We ran harmonic transition-state theory on optB88-vdW//rev-vdW-DF2 on the reaction Mo(HBr)(NH)* → Mo(NH)* + HBr* on Mo/N-terminated β-Mo2N(001) (remark: the same calculation in rev-vdW-DF2 missed its lab check on barriers; the program warned about an electronic state) and found that its log10 kb (s⁻¹ per site, unit coverages) at 300 °C is 11.0. We ran harmonic transition-state theory on rev-vdW-DF2 on the I dissociation step SiI3OC(CH3)(CHC(CH3)(O))(ad) → SiI2OC(CH3)(CHC(CH3)(O))(ad) + I(ad) on the Si-terminated IrSi(011) slab (bulk cell with b < a < c) (remark: this method missed its lab check on barriers; the barrier may be too low, as DFT didn't follow the whole path) and found that its log10 kb (s⁻¹ per site, unit coverages) at 300 °C is -5.5 and its log10 of the reactive sticking coefficient at 300 °C is 0.0. We ran harmonic transition-state theory on RPBE//rev-vdW-DF2 on the reaction SiF3I* → SiF2I* + F* on Si-terminated MnP-type RhSi(011) (axes b < a < c) (remark: further bonds break past the saddle) and found that its log10 kb (s⁻¹ per site, unit coverages) at 300 °C is -4.7 and its log10 of the reactive sticking coefficient at 300 °C is -14.2. When the reaction Co(tmeda)Cl2* + Al* → Co(tmeda)Cl* + AlCl* on Al/Co-terminated CoAl(110) (tmeda: tetramethylethylenediamine) is calculated with harmonic transition-state theory on RPBE//rev-vdW-DF2 (remark: the path may rise further; only an estimate, as no saddle converged; further bonds break past the saddle), the log10 kb (s⁻¹ per site, unit coverages) at 300 °C is -9.3. We ran harmonic transition-state theory on RPBE//rev-vdW-DF2 on cleavage of hydrogen from surface-bound SiHCl3, with SiCl3 and H both staying adsorbed, on Mo5Si3(110) terminated by silicon (remark: the saddle is mainly another motion than the bond's breaking) and found that its log10 kb (s⁻¹ per site, unit coverages) at 300 °C is 3.5 and its log10 of the reactive sticking coefficient at 300 °C is -8.9. We ran harmonic transition-state theory on optB88-vdW//rev-vdW-DF2 on the reaction SiH2* → SiH* + H* on Ru(0001) (remark: the same calculation in rev-vdW-DF2 missed its lab check on barriers) and found that its log10 kb (s⁻¹ per site, unit coverages) at 300 °C is 12.0. We ran harmonic transition-state theory on RPBE//rev-vdW-DF2 on the PO(a) → O(a) + P(a) dissociation step on the Si-terminated NbSi2(10-12) facet (remark: the surface itself rearranges) and found that its log10 kb (s⁻¹ per site, unit coverages) at 300 °C is -1.8. We ran harmonic transition-state theory on RPBE//rev-vdW-DF2 on the reaction C2H6* → C2H5* + H* on Hf/N-terminated HfN(100) (remark: the program warned about an electronic state) and found that its log10 kb (s⁻¹ per site, unit coverages) at 300 °C is -1.7 and its log10 of the reactive sticking coefficient at 300 °C is -16.4.